First-principles data

1. GaAlTe5 [I-4, no. 82]: r2SCAN+rVV10 volume 32 Å³/atom
2. Hf3O3N2 [Cmcm, no. 63]: r²SCAN volume 14 Å³/atom
3. Hf3Te [Pm-3n, no. 223]: r²SCAN volume 21 Å³/atom
4. nickel dioxide [R-3m, no. 166]: r²SCAN volume 10 Å³/atom
5. AlCrP2O2N4 [Cm, no. 8]: r²SCAN volume 9 Å³/atom
6. Li3MnAl3O8 [R-3m, no. 166]: r2SCAN+U volume 9 Å³/atom
7. PdAu3S8 [P2/m, no. 10]: vdW-DF-cx volume 19 Å³/atom
8. defect chalcopyrite HgAl2Te4: r2SCAN+rVV10 volume 32 Å³/atom